- Ag2Al3, film with its surfaces parallel to the (001) planes, thickness ≈ 10 Å, indices referred to the ordered cell: DFT (r2SCAN) (remark: doubtful) density of states within about 0.2 eV of the Fermi energy 0.384 states/eV per atom
- hexagonal MoP (P6_3/mmc), (10-10) surface plane, 11.1 Å thick film: revPBE density of states within about 0.2 eV of the Fermi energy 0.507 states/eV per atom
- IrPtSi2 (P21/m), (010) surface, 7.1 Å film: DFT (PBEsol) density of states within about 0.2 eV of the Fermi energy 0.451 states/eV per atom
- orthorhombic IrIn2 (Fddd), (010) surface plane, 10.0 Å thick film: DFT (PBEsol) density of states within about 0.2 eV of the Fermi energy 0.590 states/eV per atom
- tetragonal Zr3CN2 (I4/mmm): DFT (PBE) density of states within about 0.2 eV of the Fermi energy 0.277 states/eV per atom, polycrystalline shear modulus in the Voigt-Reuss-Hill approximation 164.3 GPa, VRH Young's modulus 401.4 GPa, elastic constant C11 454.6 GPa, elastic constant C12 166.1 GPa, elastic constant C13 108.2 GPa
- monoclinic NiCu (C2/m): DFT (PBEsol) density of states within about 0.2 eV of the Fermi energy 1.056 states/eV per atom, avg. Fermi velocity v_F 2.424 10⁵ m/s, near-E_F spin polarization -45.60 %, maximum spin magnetic moment on a single atom 0.242 μ_B
- hexagonal MoAl5 (P6_322), (10-10) surface plane, 4.3 Å thick film: DFT (PBE) density of states within about 0.2 eV of the Fermi energy 0.678 states/eV per atom
- hexagonal ZrMoN2 (P-6m2), (11-20) surface plane, 6.0 Å thick film: DFT (PBE) density of states within about 0.2 eV of the Fermi energy 0.917 states/eV per atom
- orthorhombic NbNi3 (Pmmn): WC density of states within about 0.2 eV of the Fermi energy 0.658 states/eV per atom
- Nb2CN (P3m1), (11-20) surface, 5.0 Å film: DFT (PBE) density of states within about 0.2 eV of the Fermi energy 0.379 states/eV per atom
- TaAl12, film with its surfaces parallel to the (001) planes, ~8 Å thick, outermost Al replaced by Ag: DFT (PBE) (remark: doubtful) density of states within about 0.2 eV of the Fermi energy 0.546 states/eV per atom
- HfSn, (11-20) film, about 8 Å thick, with Be for the outermost Hf: DFT-LDA density of states within about 0.2 eV of the Fermi energy 0.717 states/eV per atom